Relaxed structures from a DFT study of CH3CH(CH)N adsorbed on Co/Si-terminated CoSi2(110)

They can include metastable forms and reference structures, such as a clean host or a free molecule. Learned potentials proposed many of the starting structures, and made any amorphous part.

A slab (C3Co30H5NSi60), relaxed in rev-vdW-DF2 with the first 54 atoms held:
99
Lattice="11.3475 0 0 -3.7825 10.6985 0 0 0 25" pbc="T T F"
Co 0 0 6
Si 6.935 0.446 6
Si 9.456 1.337 6
Co 5.043 1.783 6
Si 0.63 2.229 6
Si 3.152 3.12 6
Co -1.261 3.566 6
Si 5.674 4.012 6
Si 8.195 4.904 6
Co 3.783 5.349 6
Si -0.63 5.795 6
Si 1.891 6.687 6
Co -2.522 7.132 6
Si 4.413 7.578 6
Si 6.935 8.47 6
Co 2.522 8.915 6
Si -1.891 9.361 6
Si 0.63 10.253 6
Si 1.261 0.446 7.891
Co 8.195 0.892 7.891
Si 3.783 1.337 7.891
Si 6.304 2.229 7.891
Co 1.891 2.675 7.891
Si 8.826 3.12 7.891
Si 0 4.012 7.891
Co 6.935 4.458 7.891
Si 2.522 4.904 7.891
Si 5.043 5.795 7.891
Co 0.63 6.241 7.891
Si 7.565 6.687 7.891
Si -1.261 7.578 7.891
Co 5.674 8.024 7.891
Si 1.261 8.47 7.891
Si 3.782 9.361 7.891
Co -0.63 9.807 7.891
Si 6.304 10.253 7.891
Co 0 0 9.783
Si 6.935 0.446 9.783
Si 9.456 1.337 9.783
Co 5.043 1.783 9.783
Si 0.63 2.229 9.783
Si 3.152 3.12 9.783
Co -1.261 3.566 9.783
Si 5.674 4.012 9.783
Si 8.195 4.904 9.783
Co 3.783 5.349 9.783
Si -0.63 5.795 9.783
Si 1.891 6.687 9.783
Co -2.522 7.132 9.783
Si 4.413 7.578 9.783
Si 6.935 8.47 9.783
Co 2.522 8.915 9.783
Si -1.891 9.361 9.783
Si 0.63 10.253 9.783
Co 6.914 4.487 11.638
Co 0.657 6.25 11.623
Co 5.658 8.029 11.636
Co -0.632 9.79 11.623
Si 1.251 0.441 11.685
Co 8.216 0.93 11.724
Si 3.76 1.323 11.653
Si 6.277 2.242 11.7
Co 1.878 2.669 11.661
Si 8.854 3.151 11.721
Si -0.003 4.032 11.683
Si 2.536 4.89 11.693
Si 5.037 5.797 11.716
Si 7.557 6.705 11.695
Si -1.256 7.56 11.678
Si 1.276 8.472 11.694
Si 3.773 9.364 11.693
Si 6.303 10.243 11.672
Si 6.835 0.405 13.449
Co 11.325 0.005 13.524
Co 4.94 1.697 13.531
Si 0.579 2.22 13.532
Si 8.216 4.929 13.509
Si -0.577 5.826 13.544
Si 1.887 6.649 13.537
Co -2.491 7.149 13.535
Si 4.421 7.564 13.533
Si 6.94 8.466 13.544
Si -1.923 9.374 13.507
Si 3.137 3.109 13.566
Co -1.234 3.67 13.619
Si 5.703 3.895 13.59
Co 3.779 5.322 13.557
Co 2.509 8.884 13.576
Si 0.581 10.181 13.553
Si 9.418 1.327 13.688
N 7.127 4.096 14.614
C 9.091 2.604 15.026
C 7.748 3.152 15.562
H 7.036 2.311 15.7
H 9.794 2.426 15.855
H 8.669 4.675 16.809
C 7.953 3.845 16.913
H 7 4.251 17.28
H 8.345 3.134 17.656

A slab (C3Co30H5NSi60), relaxed in rev-vdW-DF2 with the first 54 atoms held:
99
Lattice="11.3475 0 0 -3.7825 10.6985 0 0 0 25" pbc="T T F"
Co 0 0 6
Si 6.935 0.446 6
Si 9.456 1.337 6
Co 5.043 1.783 6
Si 0.63 2.229 6
Si 3.152 3.12 6
Co -1.261 3.566 6
Si 5.674 4.012 6
Si 8.195 4.904 6
Co 3.783 5.349 6
Si -0.63 5.795 6
Si 1.891 6.687 6
Co -2.522 7.132 6
Si 4.413 7.578 6
Si 6.935 8.47 6
Co 2.522 8.915 6
Si -1.891 9.361 6
Si 0.63 10.253 6
Si 1.261 0.446 7.891
Co 8.195 0.892 7.891
Si 3.783 1.337 7.891
Si 6.304 2.229 7.891
Co 1.891 2.675 7.891
Si 8.826 3.12 7.891
Si 0 4.012 7.891
Co 6.935 4.458 7.891
Si 2.522 4.904 7.891
Si 5.043 5.795 7.891
Co 0.63 6.241 7.891
Si 7.565 6.687 7.891
Si -1.261 7.578 7.891
Co 5.674 8.024 7.891
Si 1.261 8.47 7.891
Si 3.782 9.361 7.891
Co -0.63 9.807 7.891
Si 6.304 10.253 7.891
Co 0 0 9.783
Si 6.935 0.446 9.783
Si 9.456 1.337 9.783
Co 5.043 1.783 9.783
Si 0.63 2.229 9.783
Si 3.152 3.12 9.783
Co -1.261 3.566 9.783
Si 5.674 4.012 9.783
Si 8.195 4.904 9.783
Co 3.783 5.349 9.783
Si -0.63 5.795 9.783
Si 1.891 6.687 9.783
Co -2.522 7.132 9.783
Si 4.413 7.578 9.783
Si 6.935 8.47 9.783
Co 2.522 8.915 9.783
Si -1.891 9.361 9.783
Si 0.63 10.253 9.783
Co 1.897 2.667 11.628
Si 7.526 6.665 11.616
Co 5.676 8.027 11.635
Si 3.815 9.376 11.639
Si 1.274 0.439 11.71
Co 8.202 0.909 11.673
Si 3.778 1.324 11.706
Si 6.293 2.217 11.686
Si 8.832 3.143 11.688
Si 0.008 4 11.702
Co 6.917 4.445 11.662
Si 2.521 4.891 11.704
Si 5.018 5.807 11.694
Co 0.634 6.206 11.651
Si -1.285 7.575 11.702
Si 1.284 8.468 11.707
Co -0.626 9.803 11.662
Si 6.322 10.247 11.689
Si 6.9 0.465 13.543
Si 9.528 1.368 13.491
Co 5.037 1.779 13.547
Si 0.648 2.23 13.548
Si 3.141 3.127 13.547
Si 5.611 3.998 13.509
Si 1.845 6.784 13.547
Co 8.639 7.061 13.48
Co 2.705 8.938 13.509
Co -3.778 10.69 13.548
Co -1.257 3.584 13.557
Si 8.191 4.852 13.575
Co 3.77 5.378 13.561
Si -0.692 5.919 13.554
Si 4.508 7.556 13.605
Si 6.885 8.504 13.599
Si -1.876 9.247 13.571
Si 0.687 10.16 13.565
N 0.407 6.847 14.597
C -0.434 9.264 14.879
C 0.05 7.928 15.537
H -0.69 9.968 15.693
H 2.093 8.581 15.923
H -0.805 7.554 16.134
C 1.218 8.198 16.486
H 1.524 7.274 16.996
H 0.951 8.956 17.235

A slab (C3Co30H5NSi60), relaxed in rev-vdW-DF2 with the first 54 atoms held:
99
Lattice="11.3475 0 0 -3.7825 10.6985 0 0 0 25" pbc="T T F"
Co 0 0 6
Si 6.935 0.446 6
Si 9.456 1.337 6
Co 5.043 1.783 6
Si 0.63 2.229 6
Si 3.152 3.12 6
Co -1.261 3.566 6
Si 5.674 4.012 6
Si 8.195 4.904 6
Co 3.783 5.349 6
Si -0.63 5.795 6
Si 1.891 6.687 6
Co -2.522 7.132 6
Si 4.413 7.578 6
Si 6.935 8.47 6
Co 2.522 8.915 6
Si -1.891 9.361 6
Si 0.63 10.253 6
Si 1.261 0.446 7.891
Co 8.195 0.892 7.891
Si 3.783 1.337 7.891
Si 6.304 2.229 7.891
Co 1.891 2.675 7.891
Si 8.826 3.12 7.891
Si 0 4.012 7.891
Co 6.935 4.458 7.891
Si 2.522 4.904 7.891
Si 5.043 5.795 7.891
Co 0.63 6.241 7.891
Si 7.565 6.687 7.891
Si -1.261 7.578 7.891
Co 5.674 8.024 7.891
Si 1.261 8.47 7.891
Si 3.782 9.361 7.891
Co -0.63 9.807 7.891
Si 6.304 10.253 7.891
Co 0 0 9.783
Si 6.935 0.446 9.783
Si 9.456 1.337 9.783
Co 5.043 1.783 9.783
Si 0.63 2.229 9.783
Si 3.152 3.12 9.783
Co -1.261 3.566 9.783
Si 5.674 4.012 9.783
Si 8.195 4.904 9.783
Co 3.783 5.349 9.783
Si -0.63 5.795 9.783
Si 1.891 6.687 9.783
Co -2.522 7.132 9.783
Si 4.413 7.578 9.783
Si 6.935 8.47 9.783
Co 2.522 8.915 9.783
Si -1.891 9.361 9.783
Si 0.63 10.253 9.783
Co 8.183 0.896 11.635
Co 1.889 2.664 11.628
Co 5.652 8.052 11.64
Co -0.602 9.814 11.63
Si 1.268 0.431 11.675
Si 3.793 1.341 11.691
Si 6.299 2.224 11.685
Si 8.825 3.112 11.672
Si -0.016 4.008 11.689
Co 6.958 4.497 11.721
Si 2.502 4.89 11.655
Si 5.019 5.81 11.696
Co 0.619 6.235 11.669
Si 7.596 6.715 11.723
Si -1.262 7.597 11.681
Si 1.281 8.454 11.695
Si 3.779 9.364 11.712
Si 6.297 10.274 11.691
Si 5.577 3.96 13.419
Co 0.035 0.019 13.531
Si 6.945 0.432 13.533
Si 9.46 1.333 13.543
Si 0.589 2.248 13.508
Co 10.048 3.576 13.532
Co 3.685 5.262 13.529
Si -0.691 5.784 13.528
Si 6.948 8.499 13.484
Si -1.846 9.385 13.542
Si 0.647 10.214 13.526
Co 5.032 1.751 13.571
Si 3.103 3.045 13.563
Si 1.889 6.677 13.561
Co -2.491 7.229 13.622
Si 4.474 7.461 13.603
Co 2.534 8.883 13.561
Si 8.129 4.9 13.713
N 5.891 7.681 14.635
C 7.85 6.187 15.063
C 6.595 6.873 15.649
H 5.153 5.238 15.793
H 8.56 5.97 15.879
C 5.661 5.968 16.446
H 7.008 7.606 16.373
H 4.891 6.566 16.958
H 6.23 5.406 17.2

A slab (C3Co30H5NSi60), relaxed in rev-vdW-DF2 with the first 54 atoms held:
99
Lattice="11.3475 0 0 -3.7825 10.6985 0 0 0 25" pbc="T T F"
Co 0 0 6
Si 6.935 0.446 6
Si 9.456 1.337 6
Co 5.043 1.783 6
Si 0.63 2.229 6
Si 3.152 3.12 6
Co -1.261 3.566 6
Si 5.674 4.012 6
Si 8.195 4.904 6
Co 3.783 5.349 6
Si -0.63 5.795 6
Si 1.891 6.687 6
Co -2.522 7.132 6
Si 4.413 7.578 6
Si 6.935 8.47 6
Co 2.522 8.915 6
Si -1.891 9.361 6
Si 0.63 10.253 6
Si 1.261 0.446 7.891
Co 8.195 0.892 7.891
Si 3.783 1.337 7.891
Si 6.304 2.229 7.891
Co 1.891 2.675 7.891
Si 8.826 3.12 7.891
Si 0 4.012 7.891
Co 6.935 4.458 7.891
Si 2.522 4.904 7.891
Si 5.043 5.795 7.891
Co 0.63 6.241 7.891
Si 7.565 6.687 7.891
Si -1.261 7.578 7.891
Co 5.674 8.024 7.891
Si 1.261 8.47 7.891
Si 3.782 9.361 7.891
Co -0.63 9.807 7.891
Si 6.304 10.253 7.891
Co 0 0 9.783
Si 6.935 0.446 9.783
Si 9.456 1.337 9.783
Co 5.043 1.783 9.783
Si 0.63 2.229 9.783
Si 3.152 3.12 9.783
Co -1.261 3.566 9.783
Si 5.674 4.012 9.783
Si 8.195 4.904 9.783
Co 3.783 5.349 9.783
Si -0.63 5.795 9.783
Si 1.891 6.687 9.783
Co -2.522 7.132 9.783
Si 4.413 7.578 9.783
Si 6.935 8.47 9.783
Co 2.522 8.915 9.783
Si -1.891 9.361 9.783
Si 0.63 10.253 9.783
Co 1.908 2.657 11.624
Co 0.631 6.245 11.605
Co -0.652 9.791 11.629
Si 1.249 0.43 11.685
Co 8.179 0.897 11.652
Si 3.782 1.319 11.68
Si 6.282 2.245 11.724
Si 8.837 3.114 11.701
Si 0.012 4.006 11.671
Co 6.939 4.456 11.661
Si 2.495 4.89 11.655
Si 5.033 5.774 11.726
Si 7.585 6.67 11.691
Si -1.275 7.556 11.704
Co 5.699 8.024 11.732
Si 1.251 8.476 11.689
Si 3.763 9.37 11.692
Si 6.29 10.274 11.658
Si 4.254 7.561 13.439
Si 6.89 0.456 13.5
Si 9.495 1.341 13.515
Co 4.987 1.757 13.549
Si 0.668 2.187 13.525
Co -1.182 3.542 13.533
Co 3.637 5.357 13.513
Si -0.603 5.793 13.528
Si -1.902 9.348 13.542
Co 7.551 10.666 13.536
Si 3.119 3.108 13.582
Si 5.608 4.059 13.591
Si 8.257 4.807 13.556
Si 1.77 6.699 13.585
Co 8.843 7.048 13.604
Co 2.459 8.941 13.569
Si 0.531 10.238 13.568
Si 6.869 8.499 13.698
N 7.371 7.196 14.726
C 6.879 4.734 14.89
C 6.668 6.148 15.485
H 5.582 6.392 15.471
H 7.067 3.986 15.675
C 7.149 6.202 16.94
H 8.219 5.949 16.99
H 7.011 7.213 17.349
H 6.582 5.488 17.555

A slab (C3Co30H5NSi60), relaxed in rev-vdW-DF2 with the first 54 atoms held:
99
Lattice="11.3475 0 0 -3.7825 10.6985 0 0 0 25" pbc="T T F"
Co 0 0 6
Si 6.935 0.446 6
Si 9.456 1.337 6
Co 5.043 1.783 6
Si 0.63 2.229 6
Si 3.152 3.12 6
Co -1.261 3.566 6
Si 5.674 4.012 6
Si 8.195 4.904 6
Co 3.783 5.349 6
Si -0.63 5.795 6
Si 1.891 6.687 6
Co -2.522 7.132 6
Si 4.413 7.578 6
Si 6.935 8.47 6
Co 2.522 8.915 6
Si -1.891 9.361 6
Si 0.63 10.253 6
Si 1.261 0.446 7.891
Co 8.195 0.892 7.891
Si 3.783 1.337 7.891
Si 6.304 2.229 7.891
Co 1.891 2.675 7.891
Si 8.826 3.12 7.891
Si 0 4.012 7.891
Co 6.935 4.458 7.891
Si 2.522 4.904 7.891
Si 5.043 5.795 7.891
Co 0.63 6.241 7.891
Si 7.565 6.687 7.891
Si -1.261 7.578 7.891
Co 5.674 8.024 7.891
Si 1.261 8.47 7.891
Si 3.782 9.361 7.891
Co -0.63 9.807 7.891
Si 6.304 10.253 7.891
Co 0 0 9.783
Si 6.935 0.446 9.783
Si 9.456 1.337 9.783
Co 5.043 1.783 9.783
Si 0.63 2.229 9.783
Si 3.152 3.12 9.783
Co -1.261 3.566 9.783
Si 5.674 4.012 9.783
Si 8.195 4.904 9.783
Co 3.783 5.349 9.783
Si -0.63 5.795 9.783
Si 1.891 6.687 9.783
Co -2.522 7.132 9.783
Si 4.413 7.578 9.783
Si 6.935 8.47 9.783
Co 2.522 8.915 9.783
Si -1.891 9.361 9.783
Si 0.63 10.253 9.783
Co 8.175 0.88 11.64
Co 6.949 4.436 11.634
Co 5.675 8.027 11.613
Si 1.24 0.46 11.683
Si 3.768 1.355 11.653
Si 6.285 2.207 11.689
Co 1.874 2.68 11.655
Si 8.829 3.107 11.68
Si -0.021 4.03 11.721
Si 2.535 4.894 11.695
Si 5.057 5.79 11.667
Co 0.635 6.24 11.667
Si 7.542 6.674 11.662
Si -1.269 7.558 11.722
Si 1.278 8.457 11.684
Si 3.769 9.339 11.699
Co -0.604 9.811 11.715
Si 6.294 10.257 11.686
Si -2.038 9.358 13.407
Si 6.911 0.417 13.53
Co 5.01 1.717 13.543
Si 0.576 2.238 13.501
Si 3.193 3.118 13.511
Si 5.701 3.94 13.52
Co 3.873 5.316 13.526
Si 1.962 6.572 13.541
Co 8.687 7.156 13.525
Si 4.423 7.577 13.531
Co 11.292 0.021 13.566
Si 9.387 1.34 13.55
Co 10.037 3.564 13.55
Si 8.173 4.904 13.57
Si -0.683 5.879 13.607
Si 6.807 8.486 13.59
Co 2.516 8.833 13.593
Si 0.52 10.236 13.756
N 1.06 8.943 14.764
C 0.629 6.476 14.919
H 0.796 5.663 15.645
C 0.617 7.848 15.643
H -1.551 8.124 15.747
H 1.42 7.758 16.403
C -0.669 8.147 16.409
H -0.616 9.138 16.885
H -0.819 7.387 17.19
